According to rev-vdW-DF2, the band of the symmetric C-H stretch of CH3 bonded to Si (2 modes per cell) at the reacting site after the step O-H* + SiMe3(OMe) → O-SiMe2(OMe)* + CH4 on amorphous SiO2 with 4.1 OH per nm² (1.5 nm² cell) (remark: such values missed their lab check in r2SCAN+rVV10; one small patch, and a learned potential made the glass; the product may have lower forms) has an intensity-weighted centroid of the harmonic frequencies of 2947 1/cm. At the r2SCAN level, (Al, P) co-doped monoclinic Hf0.5Zr0.5O2 (P21/c) with 3.12% Al and 3.12% P on the cation sites (0 GPa, Hf15Zr15AlPO64 quasirandom supercell, single configuration) shows an average low-frequency dielectric constant at constant strain of 19.0, a lowest principal clamped static permittivity ε^S of 15.8, an intermediate principal value of the clamped static dielectric tensor of 19.6 and a highest principal static relative permittivity at constant strain of 21.5. At the PBEsol on r2SCAN geometries level, a Hf substitutional on Nb in Nb4N3 in I4/mmm, No. 139 (lowest-energy inequivalent site) (remark: not checked against measurements) shows a heat of solution of hafnium (references: bulk Hf and bulk Nb) of -1.02 eV. According to LAK ΔSCF on r2SCAN geometries, an In atom (with a share of the trapped electrons; neighbours O at 2.12, 2.16, 2.19, 2.34 and 2.38 Å; nearest metal In at 2.77 Å; 2.69 Å from the defect) at interstitial H (charge -1; as a hydroxyl; nearest metals Ga at 2.5 Å, In at 2.5 Å, In at 2.7 Å, In at 2.7 Å and In at 2.8 Å) in amorphous indium-gallium oxide (1:1 In:Ga) (remark: not checked against measurements; a learned potential made the glass; it may ionize in a larger cell; metals trap two of the electrons, and in HSE06 such forms are almost never as stable as charge +1; includes a lasting rearrangement of the glass; without the cell's charged background, about 0.2 eV higher per unit of positive charge) has an E_B(In 3d) − ⟨E_B(In 3d, defect-free film)⟩ of -0.29 eV. At the PBEsol on HSE06 geometries level, Al on Si's site next to F on O's site in HfSiO4 in I41/amd (charge +1, spin 1/2, about C1 symmetry, nucleus: O with 1 Si at 1.63 Å and 2 Hf at 2.11 to 2.31 Å, 2.76 Å from the atom with the most spin) shows an isotropic hyperfine parameter a for ¹⁷O of -2.44 MHz, an anisotropic ¹⁷O hyperfine coupling constant b (A∥ = a + 2b) of -7.31 MHz, an eQV_zz/h at the ¹⁷O nucleus of 2.27 MHz and a Voronoi atomic spin population ρ of 0.045 electrons. At the HISS level, a Ca substitutional on Ga adjacent to a vacancy on the O sublattice in β-Ga2O3 (Ga site: 4-fold O coordination, mean distance 1.84 Å, O site: 3-fold Ga coordination, mean distance 1.91 Å, net moment 1 μB (q = +2) and 0 μB (q = +1), metastable geometry for q = +1) (remark: such barriers missed their lab check, and real ones can be far lower) shows a classical barrier for electron capture at charge state +2 (configuration-coordinate diagram) of 1.18 eV and an activation barrier for capture of an electron at charge +2, Marcus model of 1.30 eV. According to optB88-vdW//rev-vdW-DF2, CHCCCC on the Al/Ru-terminated (110) surface of RuAl (remark: the same calculation in rev-vdW-DF2 missed its lab check) has a ΔE_form (ref. CH4(g) and H2(g)) of 7.33 eV. At the r2SCAN on HSE06 geometries level, P on Si's site next to vanadium (V, which isn't a vacancy) on Si's site in 4H-SiC in P63mc (4H polytype, charge 0, spin 1, on the quasi-cubic site of Si and the quasi-cubic site of Si, about C1 symmetry, nucleus: C with 3 Si at 1.84 to 1.85 Å and 1 V at 2.05 Å, 2.05 Å from the atom with the most spin) shows a Voronoi atomic spin population ρ of 0.003 electrons.